DFT results

| formula | space group | system | theory | remark | result |
|---|---|---|---|---|---|
| monoclinic IGZO (InGaZnO4) | P2/m, no. 10 | Sn-N pair (Sn_In–N_O), cations ordered, energetically most favourable configuration at each charge | HSE06 | the pair may not be bound; the supercell may bias an open shell's anisotropy; not checked against measurements | (+1/0) charge transition level above the VBM at -1.5% hydrostatic volume change 0.921 eV; (+1/0) charge transition level above the VBM at +1.5% hydrostatic volume change 1.026 eV; CTL (+1/0) referenced to the valence band edge, -2% in-plane biaxial strain on (001) 1.060 eV; CTL (+1/0) referenced to the valence band edge, +2% in-plane biaxial strain on (001) 0.862 eV; (+1/0) charge transition level above the VBM at -1% strain under uniaxial stress along [100] 0.975 eV; (+1/0) charge transition level above the VBM at +1% strain under uniaxial stress along [100] 0.974 eV |
| gaseous GeEtCl3⁻ | - | doublet, anion of: trichloro(ethyl)germane | ωB97X-D3(BJ) | - | lowest Hirshfeld spin population among the chlorine atoms 0.08; maximum Hirshfeld spin population ρs(Cl) 0.19 |
| a-SiO2 with a surface OH coverage of 4.1 per nm² | - | reaction O-H* + Mo(cht)(CO)3 → O-Mo(CO)3(cht·H)* (Mo(cht)(CO)3 = tricarbonyl(cycloheptatriene)molybdenum) at a full inhibitor layer of trimethoxy(propyl)silane (bound by Si(nPr)(OMe)3 + H* → SiC5H13O2* + CH4O; 2.8 per nm²), less one molecule per cell,, in-plane cell area 1.45 nm² | rev-vdW-DF2//r2SCAN+rVV10 | not checked against measurements; an unconfirmed saddle; one patch of a glass that a learned potential made; the slab has a lower form | transition-state energy referenced to the reactants at infinite separation 0.65 eV; activation energy from the adsorbed state 1.53 eV; ΔETS, inhibited minus uninhibited surface, each at its best site 0.61 eV |
| NO on the Si(100)-(2×1):H surface, one H on every dimer atom | - | non-dissociative adsorption, θ = 0.85 nm⁻² | r2SCAN+rVV10 | not checked against measurements; at best metastable, as a reacted form is lower in r2SCAN+rVV10 | adsorption energy, defined as E(adsorbate/surface) − E(surface) − E(free adsorbate) -0.20 eV |
| extra Al atom in amorphous SiOₓ with x = 1.5 | - | defect charge 0, ensemble average over cells | PBEsol on r2SCAN geometries | not checked against measurements; the glass is a bond-switching model | migration barrier over 10 Å from the lowest-energy site 1.88 eV |
| one Pt atom on free-standing monolayer h-BN with a 21.8° tilt boundary of pentagons and heptagons, with N-N bonds | - | where it lands from below | r2SCAN+rVV10 | - | Bader charge of Pt 0.48 e; atomic moment of platinum by Hirshfeld analysis 0.00 μB; net magnetic moment (spin) 0 μB; r_min(Pt–N) 1.90 Å |
| unsupported 5-cation-layer HfO2 (111) slab cleaved from the monoclinic P21/c phase | - | ε∥ = -3% (biaxial), no surface passivation | r2SCAN+rVV10 | not checked against measurements | σxx of the identically strained bulk (x ∥ 7.04 Å in-plane lattice vector, tensile > 0) -14.22 GPa; bulk stress σyy at the same strain (y in-plane and perpendicular to the 7.04 Å cell edge, tension positive) -9.07 GPa; magnitude of the in-plane shear component of the bulk stress tensor at the same strain (x along the 7.04 Å cell vector) 2.47 GPa; surface stress σs parallel to the 7.04 Å side of the cell (+ tensile, − compressive) 7.16 N/m; surface stress τ transverse to the 7.04 Å unit-cell edge (τ > 0 tensile) 1.49 N/m; unsigned shear surface stress along the cell's 7.04 Å side 2.76 N/m |
| cubic copper (Cu) | Fm-3m, no. 225 | chromium replacing copper at the intrinsic stacking fault on the (111) plane | RPBE on r2SCAN geometries | not checked against measurements | ΔE_seg (site adjacent to the fault plane, nearest position, negative = segregation favored) -0.004 eV |